Task: estimate the rVV10 result for SnGe2Si3C6 (P-62m, No. 189).
Answer: mh* (harmonic average over directions) 0.547 m0 and highest phonon frequency at q = 0 for the cell used in the calculation 1004 cm⁻¹

Task: estimate the GGA-PBEsol result for the (11-20) facet of 2H-CuGaO2 (P6_3/mmc, No. 194) (4.5 Å thick film).
Answer: average nearest-neighbor distance 1.833 Å, slab thickness between the outermost nuclei 3.040 Å and shortest interatomic distance d_min 1.807 Å

Q: What does PBE+D3 give for a neutral Se_Ga center (site 4 of 4) in a sheet of Ga4Se3S (32-atom host supercell) (remark: doubtful)?
A: The ionization energy is 5.46 eV.

Task: estimate the PET-OMat-S+D3(BJ) (machine-learned potential) result for In6Te3Se2S (Cm, No. 8).
Answer: cell volume per atom 31.8 Å3/atom

Q: What does rev-vdW-DF2 give for a two-dimensional (2D) nanosheet of Ni2Cl3Br (C2/m, No. 12) (2L)?
A: The cleavage energy is 0.23 J m⁻².

Task: estimate the GGA-PBE result for Sn2GeSi5C4 (Pm, No. 6).
Answer: mean density of states in a window of roughly ±0.4 eV centred on EF 0.202 states/eV per atom

Q: What does GGA-PBEsol give for the (001) facet of CoNiAl2 (P2_1, No. 4) (4.6 Å thick film)?
A: The average nearest-neighbor distance is 2.304 Å, the slab thickness between the outermost nuclei is 2.817 Å and the shortest interatomic distance d_min is 2.285 Å.

Task: estimate the GGA-PBE result for the (001) facet of Nb5CN4 (I4/m, No. 87) (8.8 Å thick film).
Answer: average nearest-neighbor distance 2.160 Å, slab thickness between the outermost nuclei 7.181 Å and shortest interatomic distance d_min 2.107 Å

Task: estimate the r²SCAN result for a Ge_Ga center (site 1 of 2) in In3Ga2AlN6 (Cm, No. 8) (substitution level 1/6).
Answer: lattice parameter a 12.31 Å, b-axis lattice constant 3.334 Å, lattice constant c 8.037 Å, mean distance between the dopant and its 4 nearest neighbours 1.908 Å and relative change in mean atomic volume 0.445 %

Task: estimate the GGA-PBEsol result for TiVMn2B2 (Fmm2).
Answer: mean density of states in a window of roughly ±0.4 eV centred on EF 0.856 states/eV per atom, spin polarization near the Fermi level 3.07 %, max. atomic spin moment ms 0.309 Bohr magnetons and enthalpy of mixing ΔH_mix from the Fmmm end members VMnB and TiMnB 11.81 meV/atom

Task: estimate the GGA-PBE result for a C_B center in Co2B (I4/mcm, No. 140) (C doping level: 25%).
Answer: mean density of states in a window of roughly ±0.4 eV centred on EF 1.026 states/eV per atom, spin polarization near the Fermi level -51.47 %, total magnetization of the cell 8.02 Bohr magnetons and max. atomic spin moment ms 1.033 Bohr magnetons

Q: What does GGA-PBEsol give for MgCu2-type BaPd2?
A: The mean density of states in a window of roughly ±0.4 eV centred on EF is 0.296 states/eV per atom.